Calculated properties

When In on Ge's site next to a vacancy of Ge in diamond-cubic Ge [Fd-3m] (at the measured lattice, charge -2, spin 1/2, about C2h symmetry, nucleus: Ge with 4 Ge at 2.44 to 2.45 Å, 4.13 Å from the atom with the most spin, mean of 4 alike, the higher in isotropic coupling's size of 2 such) is calculated with hybrid DFT (HSE06) (remark: probably depends on the cell's size; sensitive to the k-mesh; the isotropic part lacks core polarization), the isotropic ⁷³Ge hyperfine coupling a is -3.08 MHz and the axial ⁷³Ge hyperfine coupling b (A∥ = a + 2b) is -0.94 MHz.